Simulation summary

PET-OMAD-S (machine-learned potential) gives ordered Sc0.6Al0.4N in I4/mmm a heat of formation of -1.67 eV per atom.
r²SCAN predicts that Ni3CoSi8 in Pmmm (remark: doubtful: the k-mesh, or the interpolation on it, may be too coarse) has a DOS near EF (about ±0.4 eV) of 0.159 states/eV per atom.
RPBE predicts that SnSi2O6 in C222 (remark: doubtful: it includes the strain energy of another functional's geometry) has a heat of formation of -1.90 eV per atom.
r²SCAN predicts that Bi2WO6 in Cmce (+2% uniaxial strain along [001]) has a strain energy of 3.598 meV per atom and a σ (uniaxial, tension positive) of 4.306 GPa.